## ordered Ba₀.₅Sr₁.₅Zn in P4mm, potassium-for-strontium substitution (13-fold site), sublattice concentration 1/12
r2SCAN+SOC results
density of states within about 0.4 eV of the Fermi level: 0.893 states/eV per atom

## OsHCl₆ in C2/m, iridium-for-osmium substitution, sublattice concentration 1/4
HSE results
remark: doubtful
theoretical widest gap near the Fermi level: 0.818 eV

## Pb₂Bi₂S₃Po₂ in P3̄m1, neutral hydrogen in an interstitial position, 36-atom simulation cell, with respect to the elemental phases
r²SCAN results
remark: doubtful: it includes the strain energy of another functional's geometry
formation energy: 2.05 eV

## Cr in Im-3m, V substituting for Cr, 1 in 32
GGA-PBEsol results
density of states within about 0.4 eV of the Fermi level: 0.743 states/eV per atom

## In₂Ga₃Al₃P₈ in Pm
HSE results
theoretical widest gap near the Fermi level: 2.151 eV
theoretical gap between filled and empty levels: 2.151 eV

## (112̄0) Cr₂NbMoN₄ surface in P3m1, 5.6 Å slab
GGA-PBEsol results
remark: doubtful
magnetic moment: 0.12 μB/atom

## Mg3Cd3Zn2S8 in P-4, neutral Zn vacancy (site 1 of 2), 32-atom cell
HSE results
remark: doubtful: the cell, or its vacuum, may be too small for this result
theoretical widest gap near the Fermi level: 2.143 eV
theoretical gap between filled and empty levels: 0.373 eV

## CsK4H5 in C2/m
GGA-PBEsol results
remark: doubtful
hole mass (harmonic mean over directions): 1.379 m_e

## SrAg2SbAs in P4/nmm, (100) surface, 4.6 Å film
MS1 results
remark: doubtful
density of states within about 0.2 eV of the Fermi level: 0.491 states/eV per atom

## Nd₂CN₂O₂ in P3̄m1
vdW-DF2 results
largest spin moment on one atom: 2.838 μB

## (101) Zr₂Ta₂Rh surface in I4/mmm, 9.7 Å slab
GGA-PBEsol results
density of states within about 0.2 eV of the Fermi level: 0.912 states/eV per atom

## IrPtNi₄Al₆ in P1, mercury-for-aluminum substitution (site 4 of 6), sublattice concentration 1/18
optB88-vdW results
density of states within about 0.4 eV of the Fermi level: 0.381 states/eV per atom

## TlCuHfS3 in Cmcm, P substituting for S (3-fold site), 1 in 18
LDA results
remark: doubtful: it includes the strain energy of another functional's geometry
substitution energy: 2.38 eV

## MgRh2Pt in P4/mmm, Ru substituting for Rh, 1 in 16
HSE results
substitution energy: 0.95 eV

## (110) Hf₅Co₄Pd surface in P4/mmm, 8.8 Å slab
vdW-DF2 results
density of states within about 0.2 eV of the Fermi level: 0.811 states/eV per atom
spin polarisation near the Fermi level: 13.45 %
largest spin moment on one atom: 0.676 μB

## Zr4AuAg in P4/mmm, (110) surface, 4.6 Å film
HSE results
remark: doubtful: it includes the strain energy of another functional's geometry
surface energy: 1.77 J/m2

## (100) FeCoPt₂ surface in I4/mmm, 3.8 Å slab
GGA-PBEsol results
mean distance to the nearest neighbour: 2.473 Å
distance between the film's outermost nuclei: 1.861 Å
shortest distance between two atoms: 2.440 Å

## In₂GaAlP₄ in P4̄m2, tin-for-indium substitution, with 12.5% tin
r²SCAN results
lattice constant a: 4.014 Å
lattice constant c: 11.44 Å
mean distance from the doped site to its 4 nearest neighbours: 2.582 Å
change in volume per atom: 0.633 %

## Cu11Ga3 in Pm, neutral Ga vacancy (site 2 of 2), 28-atom cell
GGA-PBEsol results
density of states within about 0.4 eV of the Fermi level: 0.304 states/eV per atom

## Cu₂CdSiS₄ in Pmn2₁, antimony-for-silicon substitution, sublattice concentration 1/4
r2SCAN0 results
theoretical gap between filled and empty levels: 1.605 eV
net spin moment of the cell: 1 μB
largest spin moment on one atom: 0.220 μB

## Ni₅Ga₂Si in I4/mmm, neutral silicon-site vacancy, 32-atom simulation cell, with respect to the elemental phases
GGA-PBEsol results
formation energy: 3.52 eV

## Na₂TiGeO₅ in P4/nmm, neutral oxygen-site vacancy (1-fold site), 36-atom simulation cell, with respect to the elemental phases
GGA-PBEsol results
formation energy: 5.97 eV

## (110) ordered Sr₁.₅Ca₀.₅Zn surface in P4/mmm, 10.9 Å slab
optB88-vdW results
theoretical band gap: 0.00 eV

## tetragonal VIr, arsenic-for-vanadium substitution, sublattice concentration 1/16
r2SCAN+SOC results
density of states within about 0.4 eV of the Fermi level: 0.924 states/eV per atom